Computed values

Si→Al substitution (Si in place of Al) at the Σ3 (111)[1$\bar{1}$0] symmetric tilt GB in CsCl-structure RhAl, most open Al substitutional site, solute coverage 1/0.61 nm⁻² by r²SCAN (remark: not checked against measurements) -> ΔE$_{seg}$ from a substitutional site in bulk RhAl (negative = attractive) -0.67 eV
Rh-site Cl at the coincidence interface of RhAl(110) on O-terminated α-quartz SiO$_2$(0001), Γ = 1/1.25 atoms/nm², 10:6 interface supercell, twisted by 0°, SiO$_2$ lattice strained 0.9% and -1.1% by r²SCAN (remark: not checked against measurements; an idealized interface, with no sites tried inside the SiO2; the partner has distorted; the solute relaxes over 1 Å off that site) -> min E$_{seg}$ vs. substitutional solute in bulk RhAl (E$_{seg}$ < 0: segregation favored) -6.34 eV